{"formula": "Ga2Rh3Cr", "sg": "P-3m1", "xc": "DFT-r2SCAN", "Cr 3d partial density of states at the Fermi level per eV per Cr atom": 1.28, "Rh 4d partial density of states at the Fermi level per eV per Rh atom": 0.65, "Ga 4s partial density of states at the Fermi level per eV per Ga atom": 0.016, "Ga 4p partial density of states at the Fermi level per eV per Ga atom": 0.088}
{"formula": "Al2Ba3Ge4", "sg": "C2/m", "xc": "DFT-r2SCAN", "Ba 5d partial density of states at the Fermi level per eV per Ba atom": 0.032, "Al 3p partial density of states at the Fermi level per eV per Al atom": 0.005, "Ge 4s partial density of states at the Fermi level per eV per Ge atom": 0.002, "Ge 4p partial density of states at the Fermi level per eV per Ge atom": 0.030}
{"formula": "La2IrPd3Ge4", "sg": "P4mm", "xc": "DFT-r2SCAN", "La 5d partial density of states at the Fermi level per eV per La atom": 0.75, "La 4f partial density of states at the Fermi level per eV per La atom": 0.086, "Ir 5d partial density of states at the Fermi level per eV per Ir atom": 0.45, "Pd 4d partial density of states at the Fermi level per eV per Pd atom": 0.32, "Ge 4s partial density of states at the Fermi level per eV per Ge atom": 0.053, "Ge 4p partial density of states at the Fermi level per eV per Ge atom": 0.47}
{"formula": "ZnZrLa2", "sg": "P4mm", "xc": "DFT-r2SCAN", "La 5d partial density of states at the Fermi level per eV per La atom": 0.94, "La 4f partial density of states at the Fermi level per eV per La atom": 0.12, "Zr 4d partial density of states at the Fermi level per eV per Zr atom": 0.93, "Zn 3d partial density of states at the Fermi level per eV per Zn atom": 0.013}
{"formula": "PtIr4", "sg": "I4/m", "xc": "DFT-r2SCAN", "Ir 5d partial density of states at the Fermi level per eV per Ir atom": 0.97, "Pt 5d partial density of states at the Fermi level per eV per Pt atom": 0.85}
{"formula": "PdNiFe2N", "sg": "P4/mmm", "xc": "DFT-r2SCAN", "Fe 3d partial density of states at the Fermi level per eV per Fe atom": 0.81, "Ni 3d partial density of states at the Fermi level per eV per Ni atom": 0.80, "Pd 4d partial density of states at the Fermi level per eV per Pd atom": 0.40, "N 2p partial density of states at the Fermi level per eV per N atom": 0.14}
{"formula": "Pd2TmGe", "sg": "Pnma", "xc": "DFT-r2SCAN", "Tm 5d partial density of states at the Fermi level per eV per Tm atom": 0.35, "Pd 4d partial density of states at the Fermi level per eV per Pd atom": 0.14, "Ge 4s partial density of states at the Fermi level per eV per Ge atom": 0.016, "Ge 4p partial density of states at the Fermi level per eV per Ge atom": 0.31}
{"formula": "ZnMgCa3", "sg": "Pm-3m", "xc": "DFT-r2SCAN", "Ca 3d partial density of states at the Fermi level per eV per Ca atom": 0.82, "Zn 3d partial density of states at the Fermi level per eV per Zn atom": 0.004}
{"formula": "Cu2Ca2SbP", "sg": "P-6m2", "xc": "DFT-r2SCAN", "Ca 3d partial density of states at the Fermi level per eV per Ca atom": 0.12, "Cu 3d partial density of states at the Fermi level per eV per Cu atom": 0.007, "Sb 5s partial density of states at the Fermi level per eV per Sb atom": 0.001, "Sb 5p partial density of states at the Fermi level per eV per Sb atom": 0.026, "P 3p partial density of states at the Fermi level per eV per P atom": 0.019}
{"formula": "Chevrel phase Mo6InSe8", "sg": "R-3", "xc": "DFT-r2SCAN", "In 5s partial density of states at the Fermi level per eV per In atom": 0.21, "In 5p partial density of states at the Fermi level per eV per In atom": 0.17, "Mo 4d partial density of states at the Fermi level per eV per Mo atom": 0.92, "Se 4p partial density of states at the Fermi level per eV per Se atom": 0.39}
{"formula": "SnCdSbAs", "sg": "R3m", "xc": "r²SCAN+rVV10", "As 4p partial density of states at the Fermi level per eV per As atom": 0.045}
{"formula": "Hf4C2SbTe", "sg": "P-6m2", "xc": "DFT-r2SCAN", "Hf 5d partial density of states at the Fermi level per eV per Hf atom": 0.38, "C 2p partial density of states at the Fermi level per eV per C atom": 0.063, "Sb 5s partial density of states at the Fermi level per eV per Sb atom": 0.014, "Sb 5p partial density of states at the Fermi level per eV per Sb atom": 0.61, "Te 5s partial density of states at the Fermi level per eV per Te atom": 0.010, "Te 5p partial density of states at the Fermi level per eV per Te atom": 0.059}
{"formula": "Mg6Ga5", "sg": "C2/m", "xc": "DFT-r2SCAN", "Ga 4s partial density of states at the Fermi level per eV per Ga atom": 0.099, "Ga 4p partial density of states at the Fermi level per eV per Ga atom": 0.42}
{"formula": "Pt3Sr2GeSi4", "sg": "P-4m2", "xc": "DFT-r2SCAN", "Sr 4d partial density of states at the Fermi level per eV per Sr atom": 0.37, "Pt 5d partial density of states at the Fermi level per eV per Pt atom": 0.20, "Ge 4s partial density of states at the Fermi level per eV per Ge atom": 0.11, "Ge 4p partial density of states at the Fermi level per eV per Ge atom": 0.20, "Si 3p partial density of states at the Fermi level per eV per Si atom": 0.38}
{"formula": "Au2Ag2CaBa", "sg": "P-3m1", "xc": "DFT-r2SCAN", "Ba 5d partial density of states at the Fermi level per eV per Ba atom": 0.42, "Ca 3d partial density of states at the Fermi level per eV per Ca atom": 0.23, "Ag 4d partial density of states at the Fermi level per eV per Ag atom": 0.021, "Au 5d partial density of states at the Fermi level per eV per Au atom": 0.035}
{"formula": "Zr8Co2Pt", "sg": "C2/m", "xc": "DFT-r2SCAN", "Zr 4d partial density of states at the Fermi level per eV per Zr atom": 0.81, "Co 3d partial density of states at the Fermi level per eV per Co atom": 0.35, "Pt 5d partial density of states at the Fermi level per eV per Pt atom": 0.39}